Calculated properties

RPBE//rev-vdW-DF2 gives the reaction Mo(PhEt)2* + O* → Mo(PhEt)* + cyclo[C(CH2CH3)(O)CHCHCHCHCH]* on Mo(321) (PhEt: ethylbenzene) (remark: close to its periodic image, so may depend on the cell's size; the saddle is only one stage's, and another may be higher; DFT didn't follow the whole path) an activation barrier from the separately adsorbed reactants of 2.45 eV.
RPBE//rev-vdW-DF2 predicts that the reaction NH3* + O* → NH2* + OH* on Ru(0001) precovered with 11.8 O per nm² (slab area 1.02 × 10⁻¹⁴ cm² per cell) has an activation barrier from the separately adsorbed reactants of 2.02 eV, a reverse activation barrier from the separately adsorbed products of 1.03 eV and an energy of the transition state less that on the clean surface, both relative to the gas of 1.64 eV.